DFT results

EuSbO4 (No. 14) was studied in DFT (r2SCAN), where its crystal elongation from the Wulff construction equals 1.22, its equilibrium morphology flatness equals 1.18, its largest {hkl} Wulff area fraction equals 23 %, its average surface energy of the equilibrium crystal shape equals 1.24 J/m^2, its formation energy ΔE_f for a 5 nm crystallite equals -2.197 eV/atom and its sphericity (Wulff construction) equals 0.91.